DFT results

| Compound | Functional | Remark | Result |
|---|---|---|---|
| a-Hf$_{0.45}$Y$_{0.31}$La$_{0.24}$O$_{0.69}$N$_{0.69}$ | r2SCAN+rVV10 | a learned potential made the glass | mass per unit volume 7.394 g/cm3; Young modulus 114 GPa; mean coordination of the cations 5.65; mean nearest-neighbour bond distance 2.281 Å; energy of formation -2.67 eV atom⁻¹ |
| a-Co$_{75}$Ta$_{15}$B$_{10}$ | r2SCAN meta-GGA | a learned potential made the glass | mass per unit volume 10.59 g/cm3; mean coordination 12.3; mean nearest-neighbour bond distance 2.519 Å; energy of formation 0.0367 eV atom⁻¹ |
| amorphous Al75Si25 oxide | a learned potential | - | density (d) 2.747 g/cm3; total atomic number density 81.54 atoms/nm³; average cation CN 4.322 |
| a-Fe$_{58}$B$_{21}$Co$_{16}$Zr$_{5}$ | r2SCAN meta-GGA | a learned potential made the glass | mass per unit volume 7.449 g/cm3; mean coordination 12.1; mean nearest-neighbour bond distance 2.488 Å; energy of formation -0.0190 eV atom⁻¹ |
| a-W$_{52}$B$_{24}$Ta$_{24}$ | r2SCAN meta-GGA | a learned potential made the glass | mass per unit volume 16.34 g/cm3; mean coordination 12.0; mean nearest-neighbour bond distance 2.746 Å; energy of formation 0.0432 eV atom⁻¹ |
| amorphous Hf38Al37Y25 oxide | r2SCAN+rVV10 | a learned potential made the glass | mass per unit volume 6.451 g/cm3; Young modulus 133 GPa; mean coordination of the cations 5.78; mean nearest-neighbour bond distance 2.083 Å; energy of formation -3.59 eV atom⁻¹ |
| a-As$_{45}$Te$_{35}$Se$_{15}$S$_{5}$ | r2SCAN+rVV10 | a learned potential made the glass | mass per unit volume 4.962 g/cm3; Young modulus 17.0 GPa; mean coordination 2.50; mean nearest-neighbour bond distance 2.558 Å; energy of formation 0.0672 eV atom⁻¹ |
| amorphous 71.8HfO$_{2}$–25.6SiO$_{2}$–2.6La$_{2}$O$_{3}$ (mol%) | r2SCAN+rVV10 | a learned potential made the glass | mass per unit volume 7.321 g/cm3; Young modulus 109 GPa; mean coordination of the cations 5.76; mean nearest-neighbour bond distance 2.048 Å; energy of formation -3.52 eV atom⁻¹ |
| amorphous 50.3SnO$_{2}$–16.2In$_{2}$O$_{3}$–29.9SiO$_{2}$–3.6Ga$_{2}$O$_{3}$ (mol%) | r2SCAN+rVV10 | a learned potential made the glass | mass per unit volume 5.572 g/cm3; Young modulus 103 GPa; mean coordination of the cations 5.26; mean nearest-neighbour bond distance 2.001 Å; energy of formation -2.06 eV atom⁻¹ |
| amorphous 41Nb$_{2}$O$_{5}$–39La$_{2}$O$_{3}$–20Al$_{2}$O$_{3}$ (mol%) | r2SCAN+rVV10 | a learned potential made the glass | mass per unit volume 5.111 g/cm3; Young modulus 79.9 GPa; mean coordination of the cations 6.07; mean nearest-neighbour bond distance 2.204 Å; energy of formation -3.30 eV atom⁻¹ |
| amorphous 27In$_{2}$O$_{3}$–34SnO$_{2}$–14.9Al$_{2}$O$_{3}$–24.1ZrO$_{2}$ (mol%) | r2SCAN+rVV10 | a learned potential made the glass | mass per unit volume 5.893 g/cm3; Young modulus 127 GPa; mean coordination of the cations 5.67; mean nearest-neighbour bond distance 2.069 Å; energy of formation -2.39 eV atom⁻¹ |
| amorphous 49.3Ta$_{2}$O$_{5}$–25.4HfO$_{2}$–25.4TiO$_{2}$ (mol%) | r2SCAN+rVV10 | a learned potential made the glass | mass per unit volume 7.350 g/cm3; Young modulus 103 GPa; mean coordination of the cations 5.81; mean nearest-neighbour bond distance 1.986 Å; energy of formation -3.16 eV atom⁻¹ |
| a-Ge$_{15}$Se$_{50}$Te$_{35}$ | r2SCAN+rVV10 | a learned potential made the glass | mass per unit volume 4.802 g/cm3; Young modulus 15.1 GPa; mean coordination 2.36; mean nearest-neighbour bond distance 2.512 Å; energy of formation -0.0378 eV atom⁻¹ |
| a-W$_{60}$Ta$_{40}$ | r2SCAN meta-GGA | a learned potential made the glass | mass per unit volume 17.52 g/cm3; mean coordination 12.8; mean nearest-neighbour bond distance 2.930 Å; energy of formation 0.265 eV atom⁻¹ |
| amorphous 53Ta$_{2}$O$_{5}$–47Al$_{2}$O$_{3}$ (mol%) | r2SCAN+rVV10 | a learned potential made the glass | mass per unit volume 6.063 g/cm3; Young modulus 115 GPa; mean coordination of the cations 5.15; mean nearest-neighbour bond distance 1.897 Å; energy of formation -3.09 eV atom⁻¹ |
| a-Al$_{0.56}$Hf$_{0.44}$O$_{1.405}$N$_{0.21}$ | r2SCAN+rVV10 | a learned potential made the glass | mass per unit volume 6.545 g/cm3; Young modulus 160 GPa; mean coordination of the cations 5.29; mean nearest-neighbour bond distance 1.973 Å; energy of formation -3.17 eV atom⁻¹ |